Simulation summary

Within r²SCAN ΔSCF on r²SCAN+rVV10 geometries, a C atom (in CH3; bonded to 3 H, and to Al of the surface) of reacted InMe3 (split into C2H6In (on O) and CH3 (on Al)) on pristine am-Al2O3 surface (0.90 nm⁻² coverage) (remark: not checked against measurements; one small patch, and a learned potential made the glass; other products may be lower) is found to have a core-level C 1s binding-energy shift (relative to C bonded to 3 H and In in gaseous InMe3) of -0.33 eV, an initial-state part of the C 1s shift (relative to C bonded to 3 H and In in gaseous InMe3) of 0.11 eV and a final-state (screening) part of the C 1s shift (relative to C bonded to 3 H and In in gaseous InMe3) of -0.44 eV.

a Si vacancy with added 4 H near the interface of amorphous SiO2 on amorphous InGaZnO4 (in the amorphous SiO2, 1.8 Å away from interface 1) was studied in HISS (remark: one site in one model; includes a wider rearrangement of the stack; an unsure charge correction; not checked against measurements), where its binding energy (positive if bound) relative to 4 free H atoms (Fermi level at the CBM of amorphous InGaZnO4) equals 14.28 eV.

SiH3N(CH3)2* → SiH2N(CH3)2* + H* on Br-precovered, Si-terminated TaSi2(10-12) (7.9 Br/nm²) (1.53 nm² surface supercell) was studied in RPBE//rev-vdW-DF2 (remark: the layer has a lower arrangement that the search missed; the surface itself rearranges; the layer rearranges into a higher form than its reference, and a lower one may exist; may include a further rebuilding of the surface), where its energy of the transition state relative to the gas-phase reactant equals 2.44 eV.

Si-site vanadium adjacent to a Si-site vacancy in 4H-SiC (Si(h) and Si(k) sites, total magnetization 1 μ_B (q = 0) and 2 μ_B (q = -1)) was studied in DD-r²SCAN (remark: the same atoms are lower as another defect; the spin is unsure; may be a broken-symmetry spin state; such values missed their lab check), where its emission width at 0 K (electron capture at charge 0) equals 0.33 eV and its emission width at 0 K (hole capture at charge -1) equals 0.34 eV.

Within DFT (r2SCAN), F-43m AlSb with [Zn_Al] = 1.1×10²¹ cm⁻³ (6.25% of Al sites) (ordered neutral dopants, lattice constants fixed at pristine r2SCAN+rVV10 values) (remark: not checked against measurements) is found to have a mean linear lattice strain if the cell were freed of -0.125 %, a linear lattice strain per dopant density of -1.17 Å³ and a theoretical change in the band gap from the dopants' lattice strain alone of -0.005 eV.

Within hybrid DFT (HSE06), a Si3≡Si• dangling bond near the Al2O3/Si(001) interface (0.5 Å into the Si from interface 2, the lower (001) face of Si against Al2O3, total charge 0, reaction: Si-F + H2O → Si-OH + HF) (remark: one path at one site in one model; an end point may not be fully relaxed; the path dips below its end; not checked against measurements) is found to have a reaction energy (final less initial state) of 0.43 eV.

A surface Co atom (bonded to 9 Co, and to N of the adsorbate; 0.2 Å above the adsorbate-free surface's top heavy atom) beside intact adsorbed HNMe2 on clean Co(0001) (1.19 nm⁻² coverage) was studied in PBEsol ΔSCF on r²SCAN+rVV10 geometries (remark: its lab check passed, but had no case like this; about the mean of a spin-split line), where its core-level Co 2p3/2 binding-energy shift (relative to the substrate's own line) equals -0.11 eV.

Within r²SCAN-D4//ωB97X-D3(BJ), the gas-phase dissociative ionization e⁻ + LaH(OEt)2 → La(OEt)2⁺ + H + 2 e⁻ (remark: not checked against measurements) is found to have a thermochemical threshold energy at 0 K of 7.41 eV.